Calculated properties

Q: What does r²SCAN+rVV10 give for molybdomenite (O<sub>3</sub>PbSe)?
A: The electron effective mass is 0.54 mₑ.

Q: What does DFT (PBEsol) give for Li<sub>4</sub>Nb<sub>3</sub>O<sub>12</sub>Ta (R3) (remark: doubtful)?
A: The electron effective mass is 1.26 mₑ.

Task: estimate the DFT (PBEsol) result for O<sub>10</sub>Sb<sub>2</sub>TaV (Cm) (remark: doubtful).
Answer: electron effective mass 0.66 mₑ

Task: estimate the DFT (PBEsol) result for Ge<sub>2</sub>HfN<sub>8</sub>Si<sub>2</sub>Sn (P1).
Answer: electron effective mass 0.32 mₑ

Q: What does mBJ give for BiNa<sub>2</sub>O<sub>12</sub>SbSr<sub>6</sub> (R-3)?
A: The electron effective mass is 1.12 mₑ.

Q: What does DFT (PBEsol) give for ClCs<sub>4</sub>F<sub>2</sub>I (P4/m)?
A: The electron effective mass is 0.37 mₑ.

Q: What does DFT (PBEsol) give for a 2D sheet of SSeW (P-3m1) (2-layer-thick film)?
A: The electron effective mass is 0.55 mₑ.

Q: What does DFT (PBE) give for GeSnSi2O8 (Immm)?
A: The electron effective mass is 0.29 mₑ.

Task: estimate the r²SCAN+rVV10 result for a 2D sheet of BN (P-6m2) (3-layer-thick film).
Answer: electron effective mass 0.49 mₑ

Task: estimate the r²SCAN+rVV10 result for a 2D sheet of ClCrO (Pmmn) (thickness 1 layer).
Answer: electron effective mass 1.18 mₑ

Task: estimate the DFT-LDA result for a sheet of BiSbTe3 (R3m) (1 layer).
Answer: electron effective mass 0.09 mₑ

Task: estimate the mBJ result for Hf<sub>2</sub>O<sub>9</sub>Sr<sub>3</sub>Zr (Cmmm).
Answer: electron effective mass 0.64 mₑ